1. Mn3Sn2 in R-3m: MACE-MPA-0 (machine-learned potential) (remark: not the ground state) frequency of the lowest Γ-point optical mode (negative values denote imaginary frequencies) 65.57 cm-1
2. Pd4Te in P-421c, #114: MACE-MPA-0 (machine-learned potential) frequency of the lowest Γ-point optical mode (negative values denote imaginary frequencies) 32.83 cm-1
3. Y5PdAl4 in P4/mmm, #123: PET-MAD-S 1.6 (machine-learned potential) frequency of the lowest Γ-point optical mode (negative values denote imaginary frequencies) 52.09 cm-1
4. Ir2Zn2B in P4/mbm, #127: PET-OMat-S (machine-learned potential) frequency of the lowest Γ-point optical mode (negative values denote imaginary frequencies) 50.41 cm-1
5. Hf6CuZn5 in Immm: GGA-PBEsol frequency of the lowest Γ-point optical mode (negative values denote imaginary frequencies) 36.02 cm-1
6. Co2Cu5 in I4/mmm: MACE-MPA-0 (machine-learned potential) frequency of the lowest Γ-point optical mode (negative values denote imaginary frequencies) 75.68 cm-1
7. SrIrCoB2 in I-4m2, #119: PET-OMat-S (machine-learned potential) frequency of the lowest Γ-point optical mode (negative values denote imaginary frequencies) 94.65 cm-1
8. BiSO3F in P21/m, #11: GGA-PBEsol frequency of the lowest Γ-point optical mode (negative values denote imaginary frequencies) 32.46 cm-1
9. CdZn4Se3Te2 in Imm2, #44: GGA-PBEsol frequency of the lowest Γ-point optical mode (negative values denote imaginary frequencies) 35.92 cm-1
10. In5PAsSb3 in Imm2, #44: GGA-PBEsol frequency of the lowest Γ-point optical mode (negative values denote imaginary frequencies) 32.63 cm-1
11. Hf4NiGe in I422: GGA-PBEsol frequency of the lowest Γ-point optical mode (negative values denote imaginary frequencies) 49.58 cm-1
12. Rb2LiRhH6 in P-3m1, #164: DFT-LDA frequency of the lowest Γ-point optical mode (negative values denote imaginary frequencies) 61.78 cm-1
13. CoNi3Cu2 in P3m1, #156: PET-OMat-S (machine-learned potential) frequency of the lowest Γ-point optical mode (negative values denote imaginary frequencies) 67.89 cm-1
14. BaSrMgPd in R3m, #160: MACE-MPA-0 (machine-learned potential) frequency of the lowest Γ-point optical mode (negative values denote imaginary frequencies) 57.42 cm-1
15. CaIrCoSi2 in I-4m2, #119: PET-OMat-S (machine-learned potential) frequency of the lowest Γ-point optical mode (negative values denote imaginary frequencies) 171.8 cm-1
16. In2Ga3AsSb4 in Imm2: GGA-PBEsol frequency of the lowest Γ-point optical mode (negative values denote imaginary frequencies) 35.29 cm-1